First-principles data

Formula & System & Method & Remark & Minimum Ru–Ru bond length [Å] & Upper end of the Ru–Ru bond-length range [Å] & d(Ru–Ge_ads) [Å] \\
\hline
Ru(0001) surface with a 1/4 ML p(2×2) oxygen adlayer in hcp hollow sites & surface Ru atom (bonded to 9 Ru, and to Ge of the adsorbate; 1.2 Å below the adsorbate-free surface's top heavy atom) beside reacted GeCl4 (split into Cl2Ge (on O and Ru) and 2 × Cl (on Ru)), coverage 0.99 per nm² & r2SCAN+rVV10 & other products may be lower & 2.54 & 2.81 & 2.39 \\